crystal; space group; case; functional; remark; result
gas-phase protolysis CuCl + CH3CH(CH3)OH → Cu(CH3CH(CH3)O) + HCl; -; -; ωB97X-D3(BJ); -; "distance between the newly bonded Cu and O atoms in the first product 1.80 Å; Mayer bond order of the new Cu-O bond in the first product 0.83; q_Cu (Hirshfeld, product 1) 0.41 e; length of the newly formed H–Cl bond in the second product 1.28 Å; H–Cl Mayer bond order in the second product (new bond) 0.99"
Al; Fm3̄m; interstitial O paired with Cu substituting for Al, 108 atoms in the defect-free supercell; r2SCAN; -; d(Cu–O) in the lowest-energy structure found 3.33 Å
transition state of the gas-phase protolysis Cu(acac)2 + N2H4 → Cu(NH2NH)(acac) + Hacac; -; "doublet path; Hacac: acetylacetone (enol), acac: acetylacetonate"; ωB97X-D3(BJ); -; "d(Cu–O) of the breaking bond 2.32 Å; Cu-O Mayer bond order (breaking bond) 0.13; d(H–N) of the breaking bond 1.38 Å; H-N Mayer bond order (breaking bond) 0.35; length of the developing copper–nitrogen bond 1.94 Å; MBO of the forming Cu–N bond 1.06"
transition state of the gas-phase silylation Cu(acac)2 + Si2H6 → Cu(SiH3)(acac) + SiH3OC(CH3)(CHC(CH3)(O)); -; "doublet path; acac: acetylacetonate"; ωB97X-D3(BJ); -; "d(Cu–O) of the breaking bond 2.06 Å; Cu-O Mayer bond order (breaking bond) 0.57; scissile Si–Si bond length 2.55 Å; Mayer bond-order index for the dissociating Si-Si bond 0.56; length of the developing copper–silicon bond 2.47 Å; MBO of the forming Cu–Si bond 0.51"
gaseous Cu(thd)⁺; -; doublet, cation of: (2,2,6,6-tetramethyl-3,5-heptanedionato)copper; ωB97X-D3(BJ); -; "center-to-ligand Cu-O separation 1.803 Å; angle between two Cu–O bonds 103 deg"
gaseous Cu(acac)(PF3); -; name: (acetylacetonato)(trifluorophosphine)copper; ωB97X-D3(BJ); -; "center-to-ligand Cu-O separation 1.945 Å; Cu–P separation 2.100 Å; angle between two Cu–O bonds 97 deg; minimum O-Cu-P angle 131 deg; maximum bond angle θ(O-Cu-P) 132 deg"
gas-phase protolysis Cu(acac)2 + CH3OH → Cu(CH3O)(acac) + Hacac; -; Hacac: acetylacetone (enol), acac: acetylacetonate; ωB97X-D3(BJ); -; "reacting Cu-O bond length in reactant 1 1.92 Å; MBO of the reacting Cu–O bond in reactant 1 1.16; q(Cu) (Hirshfeld, reactant 1) 0.65 e; H–O bond length (reacting bond, second reactant) 0.96 Å; MBO(H–O) for the reacting bond in the second reactant 0.98"
product complex of the gas-phase silylation Cu(P(CH3)3)(acac) + SiH4 → Cu(P(CH3)3)(SiH3) + Hacac; -; "singlet; Hacac: acetylacetone (enol), acac: acetylacetonate"; ωB97X-D3(BJ); -; "copper–oxygen distance for the bond that the reaction cleaves 2.98 Å; Mayer bond order of the Cu–O bond broken in the reaction 0.00; hydrogen–silicon distance for the bond that the reaction cleaves 4.29 Å; Mayer bond order of the H–Si bond broken in the reaction 0.00; r_Cu–Si (bond formed during the reaction) 2.30 Å; Mayer bond index of the Cu-Si bond that the reaction creates 0.94"
gaseous Cu(acac)(CO)⁻; -; doublet, anion of: (acetylacetonato)(carbonyl)copper; ωB97X-D3(BJ); the ion is at best metastable; "center-to-ligand Cu-O separation 2.065 Å; center-to-ligand Cu-C separation 1.841 Å; angle C-Cu-O 135 deg; angle between two Cu–O bonds 89 deg"
the transition state of the gas-phase ligand exchange Cu(hfac)(vtms) + AlH3 → CuH(vtms) + AlH2(hfac); -; "singlet path, step 2 of 2; hfac: hexafluoroacetylacetonate, vtms: vinyltrimethylsilane, SiC5H12"; ωB97X-D3(BJ); -; "copper–oxygen distance for the bond that the reaction cleaves 2.75 Å; Mayer bond order of the Cu–O bond broken in the reaction 0.00; aluminum–hydrogen distance for the bond that the reaction cleaves 1.74 Å; Mayer bond order of the Al–H bond broken in the reaction 0.51; r_Cu–H (bond formed during the reaction) 1.69 Å; Mayer bond index of the Cu-H bond that the reaction creates 0.43"
gaseous Cu(hfac)(N2); -; hfac: hexafluoroacetylacetonato; PBE0-D3(BJ); -; "interatomic distance between the central copper atom and the oxygen atom of the ligand 1.942 Å; interatomic distance between the central copper atom and the nitrogen atom of the ligand 1.807 Å; q_IAO of the central Cu 0.81 e; q_Bader(Cu), central atom 0.84 e"
the transition state of the gas-phase ligand exchange Cu(acac)2 + AlH3 → CuH(acac) + AlH2(acac); -; "doublet path, step 2 of 2; acac: acetylacetonate"; ωB97X-D3(BJ); -; "copper–oxygen distance for the bond that the reaction cleaves 1.97 Å; Mayer bond order of the Cu–O bond broken in the reaction 0.37; aluminum–hydrogen distance for the bond that the reaction cleaves 1.76 Å; Mayer bond order of the Al–H bond broken in the reaction 0.38; r_Cu–H (bond formed during the reaction) 1.60 Å; Mayer bond index of the Cu-H bond that the reaction creates 0.57"